First-principles data

[DFT (PBEsol)] Ga2Al3As5 (R3m) (remark: doubtful): average high-frequency dielectric constant = 11.08, lattice thermal conductivity at room temperature, averaged over x, y and z = 31.96 W/m-K, lattice thermal conductivity perpendicular to the c axis at room temperature = 36.54 W/m-K, κ_L along the c axis at room temperature = 22.82 W/m-K, average lattice thermal conductivity of the isotopically pure crystal at room temperature = 32.25 W/m-K, mean long-wavelength refractive index = 3.329
[PET-OMat-S (machine-learned potential)] Lu2ZnC (lutetium zinc carbide) (P6_3/mmc) (remark: without LO-TO splitting): top zone-centre optical mode = 418 cm-1
[DFT (r2SCAN)] B5N2As3 (Imm2): average volume per atom = 10.2 Å3/atom
[DFT (PBEsol)] intermetallic IrPd3 (I4/mmm): intrinsic resistivity at 300 K = 13.6 μΩ cm
[DFT (r2SCAN)] Mg3ZnSe4 (magnesium zinc selenide) (P-43m): heat of formation = -1.30 eV/atom
[BLYP] LaPbSbO6 (P312), 15 GPa: average volume per atom = 14.1 Å3/atom
[DFT (r2SCAN)] In4Sb3Bi (P-43m), +4.5% (001) biaxial strain, out-of-plane dimension fixed: strain energy = 37.24 meV atom⁻¹, average of the two in-plane principal stresses (tension taken as positive) = 3.341 GPa
[DFT (r2SCAN)] Mg3AlB8 (magnesium aluminum boride) (P6/mmm): average volume per atom = 9.2 Å3/atom
[PBEsol on HSE06 bands+SOC] SrMgSe2 (strontium magnesium selenide) (R3m): electron mobility averaged over all directions at room temperature = 37.68 cm²/(V s), electron mobility perpendicular to the c axis at room temperature = 38.59 cm²/(V s), μ_e,∥c (300 K) = 35.85 cm²/(V s), hole mobility μ_h at room temperature (averaged over directions) = 32.60 cm²/(V s), mobility of holes parallel to the basal plane at room temperature = 13.34 cm²/(V s), c-axis μ_p at room temperature = 71.12 cm²/(V s)
[DFT (PBEsol)] intermetallic Zr5Mo (C2/m): bulk elastic modulus = 104 GPa
[EAM (force field)] L11 PdAg (R-3m): average volume per atom = 15.7 Å3/atom
[DFT (PBEsol)] In5AlAs6 (indium aluminum arsenide) (P-4m2) (remark: doubtful: two programs disagree under PBEsol): κ_L along the c axis at room temperature = 10.65 W/m-K
[DFT (r2SCAN)] intermetallic Sc3Hf2AlRh6 (Immm): average volume per atom = 16.3 Å3/atom
[DFT (PBEsol)] chalcopyrite-type ZnGeP2, +0.5% (110) biaxial strain (remark: doubtful): average high-frequency dielectric constant = 12.36, mean long-wavelength refractive index = 3.516; vs observed: unstrained ZnGeP2 (chalcopyrite, I-42d): electronic permittivity 10.07, refractive index 3.09
[GFN1-xTB (tight binding)] In2Ga2As3Sb (P3m1), [1-100] axis strained uniaxially by +0.8% (remark: without LO-TO splitting): top zone-centre optical mode = 247 cm-1
[hybrid DFT (HSE06)] Ca2Al2O5 (Fmmm): heat of formation = -3.10 eV/atom; vs observed: Ca2Al2O5 (phase not stated): formation enthalpy -707 kcal/mol (298 K)
[PET-OMat-S (machine-learned potential)] Th3P4-type Zr3N4: lowest zone-centre optic mode frequency (negative when imaginary) = 120.3 cm-1
[hybrid DFT (HSE06)] Li2PbGeS4 (I-42m), [001] axis strained uniaxially by -2.4%: calculated electronic band gap = 3.11 eV; vs observed: unstrained Li2PbGeS4 (tetragonal, I-42m): band gap 2.41 eV
[MGGAC] MgZn4S3Se2 (R3m): calculated direct gap E_g,dir = 2.825 eV
[DD-RSH-CAM] Li7TaO6 (R3), -2.25% biaxial strain in the (11-20) plane, other dimensions held: calculated electronic band gap = 8.11 eV
[hybrid DFT (HSE06)] CdSnAsSb (Cm): average volume per atom = 31.7 Å3/atom
[DFT (r2SCAN)] Ta2Ru2CN3 (Pmm2): density = 12.44 g/cc, mean distance to the closest neighbouring atom = 2.163 Å, unit-cell edge length a = 2.914 Å, lattice parameter b = 5.679 Å, length of lattice vector c = 4.985 Å, average distance from the Ru site to its 6 nearest neighbors = 2.213 Å
[vdW-DF-cx] Mg2Cd4S3Se3 (Cm), same cell size and shape as Mg2Pb4S3Se3: calculated electronic band gap = 0.45 eV
[DFT (LDA)] FrKF2 (francium potassium fluoride) (R-3m), -3.6% (0001) biaxial strain: calculated electronic band gap = 4.93 eV
[hybrid DFT (HSE06)] GeSbS3 (R3m): calculated electronic band gap = 0.00 eV
[LDA (VWN)] intermetallic Zr4RuRh (P4/mmm): density of states within about 0.2 eV of the Fermi energy = 0.829 states/eV per atom
[DFT (PBEsol)] intermetallic HfScCu (I4mm): ρ × λ (directional average) = 10.29 10⁻¹⁶ Ω m², basal-plane ρλ = 8.091 10⁻¹⁶ Ω m², ρλ product along [001] = 22.49 10⁻¹⁶ Ω m², polycrystalline Poisson's ratio ν (Hill average) = 0.308, v_L (polycrystal) = 4.204 km s⁻¹, transverse sound velocity v_t of the polycrystalline aggregate = 2.216 km s⁻¹
[PET-OMAD-S+D3(BJ) (machine-learned potential)] YSI (Pmmn) (remark: doubtful: it relaxed to a cell whose proportions differ from the given one's by over 8%): average volume per atom = 30.5 Å3/atom
[TM] RuGe (R-3m) (remark: doubtful: it includes the strain energy of another functional's geometry): heat of formation = 0.14 eV/atom
[BEEF-vdW] Sn2PbSi (P3m1): calculated electronic band gap = 0.00 eV
[DFT (PBEsol)] Sc2InAlC (scandium indium aluminum carbide) (P4/mmm): lowest zone-centre optic mode frequency (negative when imaginary) = 106.2 cm-1, ρ_ph(300 K) in the ab plane = 30.28 μΩ cm, c-axis resistivity due to electron-phonon scattering at room temperature = 25.30 μΩ cm, λ = 0.121, electron mean free path λ (300 K) = 18.05 nm
[DFT (PBEsol)] CaZrO3 (calcium zirconium oxide) (R3c): mean long-wavelength refractive index = 2.127, signed birefringence (n_ε − n_ω) = -0.044; vs observed: CaZrO3 (orthorhombic perovskite, Pnma): refractive index 2.06 (at 589 nm, greatest principal value)